r2SCAN on HSE06 geometries run on wurtzite GaN (P63mc), Li on Ga's site next to Si on Ga's site, charge 0, spin 1/2, about Cs symmetry, nucleus: Ga with 4 N at 1.95 Å, 4.37 Å from the atom with the most spin, mean of 2 alike (remark: the isotropic part lacks core polarization; in a test radical the isotropic part was over 25% off the all-electron value) finished: Fermi contact term for ⁶⁹Ga = -9.74 MHz, Ga-69 dipolar hyperfine constant A_dip (A∥ = A_iso + 2A_dip) = 0.89 MHz